DFT results

With DFT-PBEsol, we obtain for the band of the rock of CH3 bonded to Si (mixed with the antisymmetric Si-C stretch of CH3 bonded to Si; the 3rd highest in wavenumber of 3 such; 2 modes per cell) at the reacting site after the step SiMe3(NMe2) → SiMe3* + NMe2* on clean (100) face of silicon with p(2×2)-ordered buckled dimers (1.2 nm² per periodic cell) (remark: the product may have lower forms) a harmonic wavenumber (intensity-weighted mean) of 674 cm-1.

Calculations on the band of the symmetric Mo-Cl stretch of Cl bonded to Mo (one mode per cell) at the reacting site before the step O-MoCl4* + H2O + H2O → O-MoCl3(OH)* + HCl + H2O (earlier: MoCl5 binds at O-H and loses Cl as HCl) on hydroxylated (101) face of α-cristobalite SiO2 with 4.9 OH nm⁻² present as single silanols (1.6 nm² per periodic cell) with DFT-PBEsol (remark: such values missed their lab check in r2SCAN+rVV10) yield a harmonic wavenumber of 404 cm-1.